Calculated properties

When the (001) surface of Ca5(BO3)3F in Cm is calculated with DFT-r2SCAN, the surface formation energy is 0.96 J/m2.